lanthanum(III) hydride in Fm-3m, no. 225, (110) surface plane, film 7.9 angstroms in thickness
functional: DFT (PBE)
EA: 1.9 eV

Sr$_2$HfZrO$_6$ in I4/m, no. 87, (100) surface plane, film 8.6 angstroms in thickness
functional: HSE06@PBE
EA: 1.8 eV

WSeTe, neutral Te vacancy in a sheet, 36-atom cell
functional: DFT (PBEsol)
remark: doubtful
EA: 4.2 eV

cubic boron monoarsenide in F-43m, no. 216, (110) surface plane, film 15.3 angstroms in thickness
functional: HSE06 hybrid DFT
EA: 4.5 eV

ordered Hf$_{0.75}$Zr$_{0.25}$Se$_2$ in C2/m, no. 12, ultrathin sheet, 1-layer
functional: r²SCAN+D3(BJ)
EA: 5.0 eV

double perovskite MgLa$_2$TiO$_6$, (010) surface plane, film 5.6 angstroms in thickness
functional: DFT (PBE)
EA: 1.9 eV

Tl$_2$TiF$_6$ in P-3m1, no. 164, (11-20) surface plane, film 5.9 angstroms in thickness
functional: r2SCAN meta-GGA
EA: 3.7 eV

ZrSn2S6, sheet
functional: DFT-LDA
EA: 5.9 eV